Computed values

| Crystal | Symmetry | Case | Method | Electron affinity [eV] |
|---|---|---|---|---|
| ordered Sn0.5Si0.5C (110) surface | I-42d, No. 122 | 8.4 Å film | rev-vdW-DF2 | 4.97 |
| beta-potassium bismuth disulfide (11-20) surface | - | 8.3 Å film | HSE06@PBE | 2.14 |